| Formula | Space group | Case | Theory | Result |
|---|---|---|---|---|
| Hf2ZrS3Se3 | P3m1 | neutral Zr-on-Hf antisite (site 1 of 2), 36-atom cell, from the pure elements | PBE+D3(BJ) | formation energy E_f 0.04 eV |
| Li2SbNbO6 (11-20) surface | R-3, no. 148 | d_slab = 5.1 Å | DFT-PBEsol | E_surf 0.97 J m⁻² |